GaAl₉Mn₃ (Cc, monoclinic), far pair by HSE06 → near-Fermi-level density of states (DOS, window half-width ≈ 0.4 eV) 0.319 states/eV per atom, spin polarisation near the Fermi level -13.77 %, net magnetic moment of the simulation cell (spin only) 14.58 Bohr magnetons, maximum spin magnetic moment on a single atom 3.159 Bohr magnetons
GeSe(1 0 0) surface (Imm2, orthorhombic), 11.3 Å film by PBEsol → surface formation energy 0.33 J/m²
hcp Au (P6₃/mmc, hexagonal) by HSE03 → calculated band gap 0.00 eV; vs lab value: Au (Fm-3m): band gap = 0 eV (a metal, no gap)
W₅V₂(0 0 1) surface (C2/m, monoclinic), 20.6 Å film by PBEsol → near-Fermi-level density of states (DOS, window half-width ≈ 0.2 eV) 0.601 states/eV per atom
CaLa2CoO6 (R-3), Zr substituting for La, 1 in 8 by HSE06 → net magnetic moment of the simulation cell (spin only) 3 Bohr magnetons, maximum spin magnetic moment on a single atom 1.007 Bohr magnetons
Zr2Zn3 (P4/mbm), neutral Zn vacancy (9-fold site), 30-atom cell by vdW-DF2 → near-Fermi-level density of states (DOS, window half-width ≈ 0.4 eV) 0.643 states/eV per atom
Zn₃MgTe₄, (11-20) slab, about 11 Å thick by HSE06 → EA 2.92 eV
Cs2SrCdCl6 (Fm-3m), neutral Cs vacancy, 30-atom cell, from the pure elements by mBEEF (remark: doubtful: it includes the strain energy of another functional's geometry) → defect formation energy 6.19 eV
In₈Te₃Se₄S (P3m1, trigonal), Br-on-Se substitution (Br_Se) (site 3 of 4), 1 in 12 by SCAN+rVV10 (remark: doubtful: it includes the strain energy of another functional's geometry) → energy of substitution 0.69 eV
CoFeGe₄ (Cmmm, orthorhombic) by r2SCAN → a 8.117 angstrom, length of lattice vector b 8.136 angstrom, cell parameter along the c axis 3.012 angstrom, D_calc 6.766 g/cm^3, mean nearest-neighbour distance 2.295 angstrom, average bond length from Co to its 6 closest atoms 2.319 angstrom
ZrHfN₂ (Pmmn, orthorhombic) by PET-OMat-S (machine-learned potential) → cell volume per atom 11.9 Å^3/atom
Ti3TaS2Te5Se (Pm) by mBEEF (remark: doubtful: it includes the strain energy of another functional's geometry) → formation energy -0.84 eV/atom
VB₃(11-20) surface (R-3m, rhombohedral), 5.8 Å film by PBEsol → electron work function 4.92 eV
AuAgCs₁₀O₄Te₂ (I4/mmm, tetragonal) by MS2 (remark: doubtful: it includes the strain energy of another functional's geometry) → formation energy -1.07 eV/atom
Sn₈Ge₃Si₅ (Pm, monoclinic), Bi-on-Sn substitution (Bi_Sn) (site 7 of 8), 1 in 16 by PBEsol → energy of substitution 0.66 eV
Pd₇SnTe₈ (P3m1, trigonal), close pair by PBEsol → near-Fermi-level density of states (DOS, window half-width ≈ 0.4 eV) 0.514 states/eV per atom
Ga₃BaSi (I4mm, tetragonal) by SOGGA → near-Fermi-level density of states (DOS, window half-width ≈ 0.4 eV) 0.281 states/eV per atom
KB₃S₅ (P1, triclinic), As-on-S substitution (As_S) (site 2 of 5), 1 in 20 by DD-RSH-CAM → calculated largest spacing between adjacent energy levels near the Fermi level 2.668 eV, calculated gap between the highest occupied and lowest unoccupied levels 2.668 eV, net magnetic moment of the simulation cell (spin only) 1 Bohr magnetons, maximum spin magnetic moment on a single atom 0.389 Bohr magnetons
Sc₃Te₄ (C2/m, monoclinic) by PBEsol → Debye temperature from elastic wave velocities 250.3 K
Bi2Sb2S3Se3, Sn substituting for Sb (6-fold site) in a sheet, 1 in 12 by PBEsol → energy of substitution -0.05 eV
AlNaI₄(1 0 0) surface (I-4, tetragonal), 10.7 Å film by LDA → EA 2.98 eV
LaKGeSe₄ (P2₁, monoclinic), neutral Se-site vacancy (V_Se) (site 2 of 4), 28-atom cell, from the pure elements by rev-vdW-DF2 (remark: doubtful: it includes the strain energy of another functional's geometry) → defect formation energy 1.29 eV
OsMn₄Ge (Cmmm, orthorhombic) by r2SCAN+rVV10 → near-Fermi-level density of states (DOS, window half-width ≈ 0.4 eV) 0.657 states/eV per atom, spin polarisation near the Fermi level 1.06 %, maximum spin magnetic moment on a single atom 3.459 Bohr magnetons
CuNiScMg(1 1 0) surface (F-43m, cubic), 8.8 Å film by PBEsol → electron work function 3.60 eV
CoPS(1 0 0) surface (P2₁/c, monoclinic), 10.7 Å film by r2SCAN+rVV10 → EA 4.71 eV
MnCoGa2 (I4/mmm), neutral Co vacancy, 32-atom cell by PBEsol+DMFT → largest long-lived d-shell local moment in the paramagnetic state 2.661 Bohr magnetons, largest instantaneous d-electron local moment 2.994 Bohr magnetons
wurtzite BeSe by DD-RSH-CAM → median of the energy distribution of optical transitions 7.932 eV
Mg3Se2Te (Cc) by LDA → calculated minimum direct energy gap 2.104 eV
Au₂U(10-10) surface (P6/mmm, hexagonal), 8.3 Å film by r2SCAN (remark: not the ground state; doubtful: it includes the strain energy of another functional's geometry) → surface formation energy 1.38 J/m²
CuAuSr₂ (P2₁/m, monoclinic), Hf-on-Sr substitution (Hf_Sr) (next to 3 Au and 4 Cu), 1 in 16 by WC (remark: doubtful: it includes the strain energy of another functional's geometry) → energy of substitution 1.70 eV
NaPSe₃(0 1 0) surface (C2/m, monoclinic), 15.3 Å film by GAM → ionization potential (IP) 4.35 eV
Au₂Nb₃ (I4/mmm, tetragonal), Y-on-Au substitution (Y_Au), 1 in 10 by LDA → near-Fermi-level density of states (DOS, window half-width ≈ 0.4 eV) 0.734 states/eV per atom